First-principles data

crystal & space group & system & functional & result \\
\hline
Zn$_6$CdSe$_7$ & R3m & - & DFT-PBEsol & hole conductivity effective mass (directional harmonic mean) 0.336 m0; Voigt–Reuss–Hill shear modulus 25.93 GPa; polycrystalline Young's modulus (Hill) 68.34 GPa; elastic constant C$_{11}$ 102.4 GPa; elastic constant C$_{12}$ 43.97 GPa \\
In2Al5P3As4 & R3m & at 4 GPa & DFT-PBEsol & hole conductivity effective mass (directional harmonic mean) 0.258 m0 \\